Simulation summary

According to r2SCAN, orthorhombic La2AlSi [Amm2, No. 38] (-4.5% (010) biaxial strain) has an average DOS within approximately ±0.2 eV of the Fermi level of 0.634 states/eV per atom, a total energy per atom referenced to zero strain of 37.95 meV per atom and a mean in-plane normal stress in the tension-positive convention of -5.085 GPa.